orthorhombic Ba5LaIn6 [Immm] by DFT-r2SCAN -> electrons per atom (filled shells, In 5s) 1.5, band centre from the Fermi level (filled shells, In 5s) -5.02 eV, electrons per atom (filled shells, In 5p) 2.5, band centre from the Fermi level (filled shells, In 5p) -1.12 eV
tetragonal La3YCu4 [P4/mmm] by DFT-r2SCAN -> electrons per atom (filled shells, Cu 3d) 9.7, band centre from the Fermi level (filled shells, Cu 3d) -3.07 eV
triclinic NbSeSCl2 [P-1] by r2SCAN+rVV10 -> electrons per atom (filled shells, Nb 4d) 3.9, electrons per atom (filled shells, Se 4p) 4.0, band centre from the valence band top (filled shells, Se 4p) -3.56 eV, electrons per atom (filled shells, S 3p) 4.1, band centre from the valence band top (filled shells, S 3p) -3.95 eV, electrons per atom (filled shells, Cl 3p) 5.4
tetragonal Ti3Cu2Ga [P4/mmm] by DFT-r2SCAN -> electrons per atom (filled shells, Ga 4p) 2.5, band centre from the Fermi level (filled shells, Ga 4p) -3.38 eV
monoclinic Cs2NaTlI4 [P2/m] by r2SCAN+rVV10 -> electrons per atom (filled shells, Cs 5p) 6.0, band centre from the valence band top (filled shells, Cs 5p) -7.65 eV, electrons per atom (filled shells, Tl 6s) 2.0, band centre from the valence band top (filled shells, Tl 6s) -3.66 eV, electrons per atom (filled shells, Tl 6p) 1.0, electrons per atom (filled shells, I 5p) 5.6
CaPd4ZnSb2 [R-3m] by DFT-r2SCAN -> electrons per atom (filled shells, Sb 5p) 3.8, band centre from the Fermi level (filled shells, Sb 5p) -3.53 eV
rhombohedral Ca2AtBr3 [R-3m] by r2SCAN+rVV10 -> electrons per atom (filled shells, At 6p) 5.6, band centre from the valence band top (filled shells, At 6p) -0.63 eV, electrons per atom (filled shells, Br 4p) 5.7, band centre from the valence band top (filled shells, Br 4p) -1.92 eV
cubic La2AlRhO6 [Fm-3m] by DFT-r2SCAN -> electrons per atom (filled shells, La 5d) 1.1, band centre from the valence band top (filled shells, La 5d) -4.27 eV, electrons per atom (filled shells, La 4f) 0.2, band centre from the valence band top (filled shells, La 4f) -3.03 eV, electrons per atom (filled shells, Al 3p) 0.6, band centre from the valence band top (filled shells, Al 3p) -5.87 eV
cubic BaNiSb [P213] by r2SCAN+rVV10 -> electrons per atom (filled shells, Ba 5p) 6.0, band centre from the Fermi level (filled shells, Ba 5p) -13.99 eV, electrons per atom (filled shells, Ni 3d) 9.1, band centre from the Fermi level (filled shells, Ni 3d) -1.67 eV, electrons per atom (filled shells, Sb 5s) 1.7, band centre from the Fermi level (filled shells, Sb 5s) -9.64 eV
Ni9ZnAs2 [I4/mmm] by DFT-r2SCAN -> electrons per atom (filled shells, Ni 3d) 8.9, band centre from the Fermi level (filled shells, Ni 3d) -2.03 eV, electrons per atom (filled shells, Zn 3d) 10, band centre from the Fermi level (filled shells, Zn 3d) -7.40 eV, electrons per atom (filled shells, As 4s) 1.7, band centre from the Fermi level (filled shells, As 4s) -12.78 eV
ZrIr2In7 [I4/mmm] by DFT-r2SCAN -> electrons per atom (filled shells, In 5p) 2.0, band centre from the Fermi level (filled shells, In 5p) -3.57 eV
monoclinic SrBiGaS4 [P21/m] by r2SCAN+rVV10 -> electrons per atom (filled shells, Bi 6s) 2.0, band centre from the valence band top (filled shells, Bi 6s) -9.85 eV, electrons per atom (filled shells, Bi 6p) 2.0, electrons per atom (filled shells, Ga 4s) 0.9, band centre from the valence band top (filled shells, Ga 4s) -8.02 eV, electrons per atom (filled shells, Ga 4p) 1.8
triclinic C18H22MgO14 [P-1] by r2SCAN+rVV10 -> electrons per atom (filled shells, H 1s) 0.5, band centre from the valence band top (filled shells, H 1s) -6.45 eV, electrons per atom (filled shells, C 2p) 2.6, band centre from the valence band top (filled shells, C 2p) -5.08 eV, electrons per atom (filled shells, O 2p) 4.8, band centre from the valence band top (filled shells, O 2p) -4.26 eV
monoclinic Rb2NpPuSe4 [P2/m] by r2SCAN+rVV10 -> electrons per atom (filled shells, Rb 4p) 6.0, band centre from the valence band top (filled shells, Rb 4p) -11.80 eV, electrons per atom (filled shells, Np 6d) 1.9, electrons per atom (filled shells, Np 5f) 4.2, band centre from the valence band top (filled shells, Np 5f) -0.72 eV, electrons per atom (filled shells, Pu 6d) 2.0
orthorhombic ScCoAl [Pnma] by DFT-r2SCAN -> electrons per atom (filled shells, Sc 3d) 1.9, band centre from the Fermi level (filled shells, Sc 3d) -1.77 eV, electrons per atom (filled shells, Co 3d) 8.0, band centre from the Fermi level (filled shells, Co 3d) -1.85 eV, electrons per atom (filled shells, Al 3p) 2.5, band centre from the Fermi level (filled shells, Al 3p) -2.54 eV
orthorhombic Fe2TaSi [Cmcm] by DFT-r2SCAN -> electrons per atom (filled shells, Fe 3d) 6.8, band centre from the Fermi level (filled shells, Fe 3d) -2.51 eV, electrons per atom (filled shells, Ta 5d) 4.2, band centre from the Fermi level (filled shells, Ta 5d) -2.74 eV, electrons per atom (filled shells, Si 3p) 3.1, band centre from the Fermi level (filled shells, Si 3p) -4.42 eV